W2MoTe4Se2 (P3m1) by r²SCAN+rVV10 shifted to the HSE06 gap -> calculated onset above band gap 0.94 eV, onset of direct absorption at 10 per μm 1.67 eV, direct absorption at 589 nm 23 per μm, efficiency of an ideal solar cell 0.5 μm thick by direct absorption 4.9 %